Simulation summary

| Compound | Case | Method | Remark | Isotropic ⁶⁹Ga hyperfine coupling a [MHz] | Axial ⁶⁹Ga hyperfine coupling b (A∥ = a + 2b) [MHz] |
|---|---|---|---|---|---|
| α-GaN | point defect H_i, charge 0, spin 1/2, about C3v symmetry, nucleus: Ga with 4 N at 1.95 Å, 3.97 Å from the atom with the most spin, mean of 3 alike | DD-PBE0 on HSE06 geometries | this charge is never the stable one; rough, as it's sensitive to the k-mesh; the isotropic part lacks core polarization | 7.48 | 1.08 |